First-principles data

With r2SCAN, we obtain for RhAuZn2 (I4/mmm) a Vzz at the Au nucleus of 19.2 ×10²¹ V/m², a quadrupole asymmetry parameter for gold of 0.00, a magnitude of the Au quadrupole coupling constant of 254 MHz and a highest Au NQR frequency of 127 MHz.